DFT results

1. amorphous InGaZnO$_{4}$ with a low mass density of 5.24 g cm⁻³, Zn atom (neighbours O at 1.92, 1.92, 2.04 and 2.22 Å; nearest metal Zn at 2.95 Å), defect-free, melt-quenched sample 2: LAK ΔSCF on r2SCAN geometries (remark: not checked against measurements; a learned potential made the glass) E$_{B}$(Zn 2p) − ⟨E$_{B}$(Zn 2p, defect-free film)⟩ 0.14 eV